[PET-MAD-S 1.6 (machine-learned potential)] PdIn [Pm-3m], -2% biaxial strain parallel to (111): average volume per atom = 17.2 Å³/atom
[rev-vdW-DF2] ordered AuIn0.5Ga0.5Te2 [I-4], pressure: 8 GPa: average volume per atom = 28.9 Å³/atom
[HSE06] Sr3Hf3Sb2P4 [P-1]: average volume per atom = 25.0 Å³/atom
[rVV10] TiVS4 [P2/m]: average volume per atom = 18.6 Å³/atom